Computed values

[DFT (LDA)] YLuGe2 (Pmma), 1 + 1 superlattice: calculated energy gap = 0.00 eV